Computed values

1. Sn₂CdBeP₄ (#82): r²SCAN shear modulus 41 GPa, Young's modulus 104 GPa
2. Ba12Hf6Zr5TiO36 (P4/mmm): r²SCAN shear modulus 106 GPa, Young's modulus 263 GPa
3. V₃CrRbO₈ (#8): r²SCAN+U shear modulus 67 GPa, Young's modulus 176 GPa
4. Mo3Ir (Pm-3n): GGA-PBEsol shear modulus 118 GPa, Young's modulus 315 GPa
5. Na2SeO3 (P21/c): r²SCAN+rVV10 shear modulus 25 GPa, Young's modulus 62 GPa
6. DyHS (P-6m2): r²SCAN+rVV10 shear modulus 80 GPa, Young's modulus 191 GPa
7. LiGe (Cmcm): r²SCAN shear modulus 21 GPa, Young's modulus 53 GPa
8. AlCo₃Fe₂ (#164): r²SCAN shear modulus 122 GPa, Young's modulus 306 GPa
9. SiPS (#62): r²SCAN shear modulus 23 GPa, Young's modulus 58 GPa
10. Li2La2Pr4Ga (I4/mmm): GGA-PBEsol shear modulus 13 GPa, Young's modulus 34 GPa
11. As2Te3 (P21/c): r²SCAN+rVV10 shear modulus 13 GPa, Young's modulus 31 GPa
12. AgBS₂ (#46): r²SCAN+rVV10 shear modulus 26 GPa, Young's modulus 68 GPa
13. GaAsO₄ (#65): r²SCAN shear modulus 126 GPa, Young's modulus 317 GPa
14. TmCuTe2 (P3m1): r²SCAN+rVV10 shear modulus 27 GPa, Young's modulus 70 GPa
15. Ti₃HfO₈ (#2): r²SCAN shear modulus 70 GPa, Young's modulus 182 GPa
16. Ru₃HfScDy (#99): GGA-PBEsol shear modulus 71 GPa, Young's modulus 186 GPa
17. La2ThGeNb2O12 (C2/c): r²SCAN shear modulus 49 GPa, Young's modulus 133 GPa
18. AcP (#225): r²SCAN+rVV10 shear modulus 45 GPa, Young's modulus 112 GPa
19. Ti₃Y₂O₉ (#19): r²SCAN shear modulus 88 GPa, Young's modulus 225 GPa
20. NbTi₇N₈SBr₇ (#99): r²SCAN shear modulus 19 GPa, Young's modulus 48 GPa
21. SnTiF₆ (#1): r²SCAN shear modulus 12 GPa, Young's modulus 29 GPa
22. Pd₂NiTi (#123): r²SCAN shear modulus 96 GPa, Young's modulus 249 GPa
23. KCsI₂ (#227): r²SCAN+rVV10 shear modulus 6 GPa, Young's modulus 15 GPa
24. Mo₄Nb₃ (#166): r²SCAN shear modulus 93 GPa, Young's modulus 246 GPa